Computed values

Q: What does r²SCAN give for CdO₆RuSr₂ (C2/m)?
A: The magnetic moment is 0.2 μ_B/atom.

Q: What does r2SCAN+U give for Ba₃Cr₂O₉Sb (Ama2)?
A: The magnetic moment is 0.3 μ_B/atom.

Q: What does r2SCAN+rVV10 give for CeNaSTe (R3m)?
A: The magnetic moment is 0.0 μ_B/atom.

Task: estimate the r2SCAN+rVV10 result for Cs₃Se₆UY₂ (C2/m).
Answer: magnetic moment 0.0 μ_B/atom

Q: What does r²SCAN give for TiCuGa (P63/mmc)?
A: The magnetic moment is 0.0 μ_B/atom.

Task: estimate the r²SCAN result for AlAmO₅Ta (C2/c).
Answer: magnetic moment 0.0 μ_B/atom

Task: estimate the r²SCAN result for Sc2FeCo2 (Immm).
Answer: magnetic moment 0.0 μ_B/atom

Q: What does r²SCAN give for AlMnZn₆ (P4/mmm)?
A: The magnetic moment is 0.0 μ_B/atom.

Q: What does r²SCAN give for Se₂SnV (R3̄m)?
A: The magnetic moment is 0.0 μ_B/atom.

Q: What does r²SCAN give for Ba₃CaNp₂O₉ (C2/m)?
A: The magnetic moment is 0.0 μ_B/atom.

Task: estimate the r²SCAN result for CrRbSe₂ (R3m).
Answer: magnetic moment 0.8 μ_B/atom

Task: estimate the r2SCAN+U result for CdNpMoO6 (P42nm).
Answer: magnetic moment 0.3 μ_B/atom

Q: What does r²SCAN give for CrGaPt₆ (P4/mmm)?
A: The magnetic moment is 0.4 μ_B/atom.

Task: estimate the r2SCAN+U+rVV10 result for CsI₆MgTi (C2).
Answer: magnetic moment 0.1 μ_B/atom

Q: What does r²SCAN give for F₆PdTc (R3̄)?
A: The magnetic moment is 0.1 μ_B/atom.

Q: What does r2SCAN+U give for AcFeO₆Pu (P312)?
A: The magnetic moment is 0.8 μ_B/atom.

Q: What does r²SCAN give for IrNp₃O₁₂Rb₂ (R3̄m)?
A: The magnetic moment is 0.0 μ_B/atom.

Q: What does r2SCAN+U give for Br₅CsU (C2/c)?
A: The magnetic moment is 0.0 μ_B/atom.

Task: estimate the r2SCAN+U result for Ni2PtUO8 (Cmmm).
Answer: magnetic moment 0.3 μ_B/atom

Q: What does r²SCAN give for AuFe₂MnN (P4/mmm)?
A: The magnetic moment is 1.8 μ_B/atom.

Task: estimate the r²SCAN result for B₄CrW₃ (Amm2).
Answer: magnetic moment 0.2 μ_B/atom

Q: What does r²SCAN give for FeSbZr₂ (P2₁/m)?
A: The magnetic moment is 0.0 μ_B/atom.

Q: What does r²SCAN give for Zr2FeCo6 (C2/m)?
A: The magnetic moment is 1.2 μ_B/atom.

Task: estimate the r²SCAN result for Ti2MnAl (P4/mmm).
Answer: magnetic moment 0.0 μ_B/atom